{"compound": "orthorhombic Au3Pt3Mn2", "space_group": "Pmmm", "method": "MACE-MPA-0 (machine-learned potential)", "formation energy per atom [eV/atom]": -0.20}
{"compound": "tetragonal Pd4La2P3", "space_group": "I-4m2", "method": "HSE06", "formation energy per atom [eV/atom]": -1.30}
{"compound": "hexagonal NiVSi", "space_group": "P63/mmc", "method": "PBEsol", "formation energy per atom [eV/atom]": -0.56}
{"compound": "cubic BiBa2AsO6", "space_group": "Fm-3m", "method": "LDA", "formation energy per atom [eV/atom]": -2.32}
{"compound": "orthorhombic MnCrW", "space_group": "Imma", "method": "r2SCAN", "formation energy per atom [eV/atom]": 0.25}
{"compound": "cubic In6K", "space_group": "Pm-3m", "method": "PBEsol", "formation energy per atom [eV/atom]": 0.23}
{"compound": "tetragonal Co4Cr", "space_group": "I4/m", "method": "MACE-MPA-0 (machine-learned potential)", "formation energy per atom [eV/atom]": 0.06}
{"compound": "CsGa6", "space_group": "Pm-3m", "method": "PBEsol", "formation energy per atom [eV/atom]": 0.01}
{"compound": "monoclinic In2ZnCa2", "space_group": "C2/m", "method": "PBEsol", "formation energy per atom [eV/atom]": -0.41}
{"compound": "tetragonal Ga2Mn5Si", "space_group": "I4/mmm", "method": "PBEsol", "remark": "doubtful: the cells may be in different spin or electronic states, so their differences needn't come from the stated change", "formation energy per atom [eV/atom]": -0.20}
{"compound": "cubic MoTiBa2O6", "space_group": "Fm-3m", "method": "PBEsol", "formation energy per atom [eV/atom]": -2.92}
{"compound": "monoclinic BiAu3Se4", "space_group": "C2/m", "method": "HSE06", "remark": "doubtful: it includes the strain energy of another functional's geometry", "formation energy per atom [eV/atom]": -0.08}